Computed values

crystal, symmetry, case, theory, result
MgMnO2 (magnesium manganese oxide), "R-3m, No. 166", 300 K, r²SCAN+U, lattice thermal conductivity 14 W/m·K; isotopically pure κ_ph 14 W/m·K; phonon thermal conductivity for a grain size of 100 nm 9.5 W/m·K; phononic thermal diffusivity 4.3 mm²/s; volumetric heat capacity at constant volume 3.28 MJ/(m³ K); heat-capacity-weighted anharmonic linewidth-to-frequency ratio in percent 2.1
ordered GaSb0.5P0.5, "I-42d, No. 122", 300 K, r2SCAN, lattice thermal conductivity 28 W/m·K; isotopically pure κ_ph 29 W/m·K; phonon thermal conductivity for a grain size of 100 nm 8.6 W/m·K; phononic thermal diffusivity 18 mm²/s; volumetric heat capacity at constant volume 1.57 MJ/(m³ K); heat-capacity-weighted anharmonic linewidth-to-frequency ratio in percent 0.50
MnScO3, P63cm, at 600 K, r²SCAN+U, lattice thermal conductivity (κ_l) along [100] 3.8 W/m·K; κ_L along b 3.8 W/m·K; LTC along the c-axis 6.2 W/m·K
BaY2ZnO5, Pnma, at 600 K, r2SCAN, lattice thermal conductivity 2.0 W/m·K; isotopically pure κ_ph 2.0 W/m·K; phonon thermal conductivity for a grain size of 100 nm 1.8 W/m·K; phononic thermal diffusivity 0.71 mm²/s; volumetric heat capacity at constant volume 2.86 MJ/(m³ K); heat-capacity-weighted anharmonic linewidth-to-frequency ratio in percent 6.8
Sr2NCl, "R-3m, No. 166", 300 K, r2SCAN, lattice thermal conductivity (κ_l) along [100] 5.1 W/m·K; κ_L along b 5.1 W/m·K; LTC along the c-axis 2.4 W/m·K
MgTeO4, "P21/c, No. 14", 300 K, r2SCAN, lattice thermal conductivity (κ_l) along [100] 14 W/m·K; κ_L along b 18 W/m·K; LTC along the c-axis 25 W/m·K
CoSiF6, "R-3, No. 148", 600 K, r²SCAN+U, lattice thermal conductivity (κ_l) along [100] 2.7 W/m·K; κ_L along b 2.7 W/m·K; LTC along the c-axis 3.5 W/m·K
LiBiPd2O4 (lithium bismuth palladium oxide), "P4/nmm, No. 129", 600 K, r2SCAN, lattice thermal conductivity 5.9 W/m·K; isotopically pure κ_ph 6.0 W/m·K; phonon thermal conductivity for a grain size of 100 nm 3.8 W/m·K; phononic thermal diffusivity 2.0 mm²/s; volumetric heat capacity at constant volume 2.97 MJ/(m³ K); heat-capacity-weighted anharmonic linewidth-to-frequency ratio in percent 2.0
AgMgNiF6 (silver magnesium nickel fluoride), "C2/c, No. 15", 300 K, r²SCAN+U, lattice thermal conductivity (κ_l) along [100] 5.2 W/m·K; κ_L along b 4.1 W/m·K; LTC along the c-axis 3.1 W/m·K
Y2ZrS5 (yttrium zirconium sulfide), "Pnma, No. 62", 600 K, r2SCAN, lattice thermal conductivity 1.8 W/m·K; isotopically pure κ_ph 1.8 W/m·K; phonon thermal conductivity for a grain size of 100 nm 1.5 W/m·K; phononic thermal diffusivity 0.91 mm²/s; volumetric heat capacity at constant volume 1.98 MJ/(m³ K); heat-capacity-weighted anharmonic linewidth-to-frequency ratio in percent 3.7
Ca2Mg2GeSi, P4mm, at 600 K, r2SCAN, lattice thermal conductivity 2.3 W/m·K; isotopically pure κ_ph 2.3 W/m·K; phonon thermal conductivity for a grain size of 100 nm 1.9 W/m·K; phononic thermal diffusivity 1.3 mm²/s; volumetric heat capacity at constant volume 1.73 MJ/(m³ K); heat-capacity-weighted anharmonic linewidth-to-frequency ratio in percent 2.8
AgIn4AlTe8 (silver indium aluminum telluride), "P-42m, No. 111", 300 K, r²SCAN+rVV10, lattice thermal conductivity 1.8 W/m·K; isotopically pure κ_ph 1.8 W/m·K; phonon thermal conductivity for a grain size of 100 nm 1.2 W/m·K; phononic thermal diffusivity 1.5 mm²/s; volumetric heat capacity at constant volume 1.17 MJ/(m³ K); heat-capacity-weighted anharmonic linewidth-to-frequency ratio in percent 1.7
Li4Al3Ge3O12Cl, P-43n, at 600 K, r2SCAN, lattice thermal conductivity 3.7 W/m·K; isotopically pure κ_ph 3.7 W/m·K; phonon thermal conductivity for a grain size of 100 nm 2.7 W/m·K; phononic thermal diffusivity 1.4 mm²/s; volumetric heat capacity at constant volume 2.69 MJ/(m³ K); heat-capacity-weighted anharmonic linewidth-to-frequency ratio in percent 4.8
Mn2HPO3F2, "Pnma, No. 62", 300 K, r²SCAN+U, lattice thermal conductivity (κ_l) along [100] 3.5 W/m·K; κ_L along b 3.9 W/m·K; LTC along the c-axis 3.0 W/m·K
SnZnSbP, "Cc, No. 9", 300 K, r²SCAN+rVV10, lattice thermal conductivity 13 W/m·K; isotopically pure κ_ph 14 W/m·K; phonon thermal conductivity for a grain size of 100 nm 5.5 W/m·K; phononic thermal diffusivity 9.2 mm²/s; volumetric heat capacity at constant volume 1.46 MJ/(m³ K); heat-capacity-weighted anharmonic linewidth-to-frequency ratio in percent 0.53
Gd2WO6, P2/c, at 600 K, r2SCAN, lattice thermal conductivity (κ_l) along [100] 2.2 W/m·K; κ_L along b 2.8 W/m·K; LTC along the c-axis 2.3 W/m·K